First-principles data

Crystal; Symmetry; Theory; Phonon contribution to the Helmholtz free energy (T = 50 K) [meV atom⁻¹]; Phonon contribution to the Helmholtz free energy (T = 100 K) [meV atom⁻¹]; Phonon contribution to the Helmholtz free energy (T = 200 K) [meV atom⁻¹]; Phonon contribution to the Helmholtz free energy (T = 298 K) [meV atom⁻¹]; Phonon contribution to the Helmholtz free energy (T = 600 K) [meV atom⁻¹]; Phonon contribution to the Helmholtz free energy (T = 1000 K) [meV atom⁻¹]
AlSe; P63/mmc, no. 194; r2SCAN+rVV10; 40; 36; 19; -8; -131; -353